First-principles data

Within r2SCAN+rVV10, Li2MgSnSe4 (Pc) (gap: HSE06, wavelength: 589, thickness: 500) is found to have a theoretical Kane parameter E_p for the transition across the lowest direct bandgap of 4.23 eV.
Within r2SCAN, K2NaAlH6 (Fm-3m) (gap: HSE06, wavelength: 589, thickness: 500) is found to have a theoretical Kane parameter E_p for the transition across the lowest direct bandgap of 0.00 eV.
Within r2SCAN, MgZnSi2P4 (Pc) (gap: HSE06, wavelength: 589, thickness: 500) is found to have a theoretical Kane parameter E_p for the transition across the lowest direct bandgap of 0.26 eV.
Within r2SCAN, K2Cu2TiSe4 (P222) (gap: HSE06, wavelength: 589, thickness: 500) is found to have a theoretical Kane parameter E_p for the transition across the lowest direct bandgap of 0.04 eV.
Ca3As4 (Fdd2) (gap: G0W0, wavelength: 589, thickness: 500) was studied in r2SCAN, where its theoretical Kane parameter E_p for the transition across the lowest direct bandgap equals 1.15 eV.
Within r2SCAN, goethite (ferric oxyhydroxide) (Pnma) (gap: HSE06, wavelength: 589, thickness: 500) is found to have a theoretical Kane parameter E_p for the transition across the lowest direct bandgap of 0.00 eV.
SrZrSe2S (Pnma) (gap: HSE06, wavelength: 589, thickness: 500) was studied in r2SCAN+rVV10, where its theoretical Kane parameter E_p for the transition across the lowest direct bandgap equals 0.00 eV.
α-bismuth monoiodide (gap: HSE06, wavelength: 589, thickness: 500) was studied in r2SCAN+D4, where its theoretical Kane parameter E_p for the transition across the lowest direct bandgap equals 0.00 eV.
Within r2SCAN, Ca2Si (Fm-3m) (gap: HSE06, wavelength: 589, thickness: 500) is found to have a theoretical Kane parameter E_p for the transition across the lowest direct bandgap of 1.00 eV.
NbCl5 (niobium pentachloride) (P-1) (gap: HSE06, wavelength: 589, thickness: 500) was studied in r2SCAN+rVV10, where its theoretical Kane parameter E_p for the transition across the lowest direct bandgap equals 0.01 eV.
HgZn2Cl6 (C2/m) (gap: HSE06, wavelength: 589, thickness: 500) was studied in r2SCAN+rVV10, where its theoretical Kane parameter E_p for the transition across the lowest direct bandgap equals 0.00 eV.
Within r2SCAN+rVV10, RbRuBr6 (R-3m) (gap: HSE06, wavelength: 589, thickness: 500) is found to have a theoretical Kane parameter E_p for the transition across the lowest direct bandgap of 0.00 eV.